When a freestanding 1.9-nm-thick (10-10)-oriented thin film of Pd2Al3 (P-3m1) (16 atomic layers, both faces Al-terminated) is calculated with RPBE on rescaled r2SCAN geometries (remark: not checked against measurements), the energy per atom relative to the bulk crystal at 0 K (excess atoms referenced to Al metal) is 0.130 eV atom⁻¹ and the surface energy per nominal area at 0 K (excess atoms referenced to Al metal) is 1.21 J/m2.

When an unsupported nanowire of diameter 0.65 nm with its axis along [111], made of TaN (Fm-3m) (24 atoms per repeat, as Ta12N12) is calculated with RPBE on rescaled r2SCAN geometries (remark: not checked against measurements; partly reconstructed from the ideal cut), the E − E_bulk per atom at 0 K is 0.670 eV atom⁻¹ and the effective surface energy γ_eff at 0 K (excess energy per nominal area) is 1.62 J/m2.

We ran RPBE on rescaled r2SCAN geometries on a free-standing 2.98 nm thick (100) film of ZrN (Fm-3m) (13 atomic layers) (remark: not checked against measurements) and found that its E − E_bulk per atom at 0 K is 0.059 eV atom⁻¹ and its effective surface energy γ_eff at 0 K (excess energy per nominal area) is 1.16 J/m2.

When a freestanding 1.78-nm-thick (0001)-oriented thin film of Re (P63/mmc) (8 atomic layers) is calculated with RPBE on rescaled r2SCAN geometries (remark: not checked against measurements), the E − E_bulk per atom at 0 K is 0.251 eV atom⁻¹ and the effective surface energy γ_eff at 0 K (excess energy per nominal area) is 2.40 J/m2.

When a freestanding 0.44-nm-thick (110)-oriented thin film of Os2Al3 (I4/mmm) (2 atomic layers) is calculated with PBEsol on rescaled r2SCAN geometries (remark: not checked against measurements), the E − E_bulk per atom at 0 K is 0.905 eV atom⁻¹ and the effective surface energy γ_eff at 0 K (excess energy per nominal area) is 2.33 J/m2.

We ran PBEsol on rescaled r2SCAN geometries on a freestanding 0.52-nm-thick (0001)-oriented thin film of Pt2Al3 (P-3m1) (5 atomic layers, both faces Al-terminated and cut 0.97 Å above the next Pt layer) (remark: not checked against measurements) and found that its E − E_bulk per atom at 0 K is 0.597 eV atom⁻¹ and its effective surface energy γ_eff at 0 K (excess energy per nominal area) is 1.56 J/m2.

We ran PBEsol on rescaled r2SCAN geometries on an unsupported nanowire of diameter 0.47 nm with its axis along [100], made of PtAl2 (Fm-3m) (6 atoms per repeat, as Al4Pt2) (remark: not checked against measurements) and found that its E − E_bulk per atom at 0 K is 1.567 eV atom⁻¹ and its effective surface energy γ_eff at 0 K (excess energy per nominal area) is 1.73 J/m2.

When an unsupported nanowire of diameter 0.42 nm with its axis along [0001], made of Ni2Al3 (P-3m1) (5 atoms per repeat, as Al3Ni2) is calculated with DFT-r2SCAN (remark: not checked against measurements; magnetic here, unlike the bulk, perhaps spuriously), the E − E_bulk per atom at 0 K is 1.685 eV atom⁻¹ and the effective surface energy γ_eff at 0 K (excess energy per nominal area) is 2.10 J/m2.

When a freestanding 1.19-nm-thick (001)-oriented thin film of Mo2N (I41/amd) (18 atomic layers) is calculated with PBEsol on rescaled r2SCAN geometries (remark: not checked against measurements), the E − E_bulk per atom at 0 K is 0.247 eV atom⁻¹ and the effective surface energy γ_eff at 0 K (excess energy per nominal area) is 1.99 J/m2.

When a freestanding 3-nm-thick (111)-oriented thin film of Ni (Fm-3m) (15 atomic layers) is calculated with r2SCAN on rescaled PBEsol geometries (remark: not checked against measurements), the E − E_bulk per atom at 0 K is 0.092 eV atom⁻¹ and the effective surface energy γ_eff at 0 K (excess energy per nominal area) is 2.10 J/m2.

When a freestanding 1.26-nm-thick (100)-oriented thin film of Cu3Al (Pmmn) (with the a axis shorter than b, 6 atomic layers) is calculated with RPBE on rescaled r2SCAN geometries (remark: not checked against measurements), the E − E_bulk per atom at 0 K is 0.139 eV atom⁻¹ and the effective surface energy γ_eff at 0 K (excess energy per nominal area) is 1.11 J/m2.

When a free-standing 1.48 nm thick (0001) film of VSi2 (P6222) (7 atomic layers) is calculated with DFT-r2SCAN (remark: not checked against measurements; magnetic here, unlike the bulk, perhaps spuriously), the E − E_bulk per atom at 0 K is 0.221 eV atom⁻¹ and the effective surface energy γ_eff at 0 K (excess energy per nominal area) is 2.09 J/m2.

When an unsupported nanowire of diameter 0.58 nm with its axis along [111], made of ScAl (Pm-3m) (8 atoms per repeat, as Al4Sc4) is calculated with DFT-r2SCAN (remark: not checked against measurements; partly reconstructed from the ideal cut; magnetic here, unlike the bulk, perhaps spuriously), the E − E_bulk per atom at 0 K is 1.209 eV atom⁻¹ and the effective surface energy γ_eff at 0 K (excess energy per nominal area) is 1.46 J/m2.

When a freestanding 1.75-nm-thick (112)-oriented thin film of NbP (I41md) (16 atomic layers, unlike faces with the top one Nb-terminated) is calculated with RPBE on rescaled r2SCAN geometries (remark: not checked against measurements), the E − E_bulk per atom at 0 K is 0.217 eV atom⁻¹ and the effective surface energy γ_eff at 0 K (excess energy per nominal area) is 1.87 J/m2.

We ran DFT-r2SCAN on an unsupported nanowire of diameter 1.24 nm with its axis along [0001], made of Pd2Si (P-62m) (30 atoms per repeat, as Pd20Si10) (remark: not checked against measurements) and found that its E − E_bulk per atom at 0 K is 0.507 eV atom⁻¹ and its effective surface energy γ_eff at 0 K (excess energy per nominal area) is 1.78 J/m2.

When a free-standing 0.99 nm thick (010) film of ZrSi2 (Cmcm) (6 atomic layers, both faces Si-terminated and cut 2.14 Å above the next Zr layer) is calculated with PBEsol on rescaled r2SCAN geometries (remark: not checked against measurements), the per-atom excess energy E_exc vs. bulk (0 K, extra atoms vs. diamond Si) is 0.406 eV atom⁻¹ and the surface energy per nominal area at 0 K (excess atoms referenced to diamond-cubic Si) is 1.96 J/m2.

We ran PBEsol on rescaled r2SCAN geometries on a freestanding 1.16-nm-thick (110)-oriented thin film of Al2Sc (Fd-3m) (9 atomic layers, both faces Al-terminated) (remark: not checked against measurements) and found that its energy per atom relative to the bulk crystal at 0 K (excess atoms referenced to Al metal) is 0.285 eV atom⁻¹ and its surface energy per nominal area at 0 K (excess atoms referenced to Al metal) is 1.48 J/m2.

When a freestanding 0.55-nm-thick (001)-oriented thin film of HfSi2 (Cmcm) (3 atomic layers) is calculated with PBEsol on rescaled r2SCAN geometries (remark: not checked against measurements), the E − E_bulk per atom at 0 K is 0.686 eV atom⁻¹ and the effective surface energy γ_eff at 0 K (excess energy per nominal area) is 1.88 J/m2.

We ran RPBE on rescaled r2SCAN geometries on a freestanding 0.45-nm-thick (10-11)-oriented thin film of Ti (P63/mmc) (4 atomic layers, both faces Ti-terminated and cut 0.37 Å above the next layer) (remark: not checked against measurements) and found that its E − E_bulk per atom at 0 K is 0.778 eV atom⁻¹ and its effective surface energy γ_eff at 0 K (excess energy per nominal area) is 1.57 J/m2.